Computed values

Compound, Space group, Functional, Remark, First plasmon energy E_p (best-conducting or mean polarisation) [eV]
HfTi3, "P63/mmc, #194", "r2SCAN, for the best-conducting or the mean polarisation", above a zero of ε1 at 0.51 eV that is too damped to count, 9.53